Calculated properties

| Compound | Case | Method | Remark | Result |
|---|---|---|---|---|
| zircon-type ZrSiO4 | Y incorporated on the Zr sublattice, +1 charge state, S = 1, near-C1 symmetry | r2SCAN on HSE06 geometries | - | total oxygen spin population 2.08 electrons; total silicon spin population -0.03 electrons; total yttrium spin population 0.00 electrons; total zirconium spin population -0.05 electrons |
| monoclinic ZrO2 | Os incorporated on the Zr sublattice, defect charge -3, electron spin 1/2, point symmetry ~C1 | DD-PBE0 on HSE06 geometries | this charge is never the stable one | total oxygen spin population 0.16 electrons; total osmium spin population 0.90 electrons; total zirconium spin population -0.06 electrons |